The point defect As$_{\mathrm{O}}$ in bixbyite indium oxide (defect charge +3, off-center As resembling an interstitial next to a vacancy, scattering by free carriers excluded, 1e20 defects per cm³) was studied in PBEsol (partly with r²SCAN force constants) + T-matrix and Boltzmann transport (remark: the same calculation in r2SCAN missed its lab check on dopants that give free carriers; the defect's scattering is probably a little low), where its mean inverse phonon lifetime at 0.5 THz from defect-induced force-constant changes alone equals 0.42 ns⁻¹, its mean inverse phonon lifetime at 1 THz from defect-induced force-constant changes alone equals 11 ns⁻¹, its mean inverse phonon lifetime at 1.5 THz from defect-induced force-constant changes alone equals 150 ns⁻¹, its mean inverse phonon lifetime at 2 THz from defect-induced force-constant changes alone equals 150 ns⁻¹, its mean inverse phonon lifetime at 3 THz from defect-induced force-constant changes alone equals 160 ns⁻¹ and its mean inverse phonon lifetime at 4 THz from defect-induced force-constant changes alone equals 150 ns⁻¹.